Simulation summary

[DFT (PBE)] SrCaCd2Br8, sheet: energy of mixing from CaCdBr4 and SrCdBr4 as such sheets = 0.636 meV/atom